- Pd$_{3}$Ag in #139: EAM (force field) volume 15.2 Å³/atom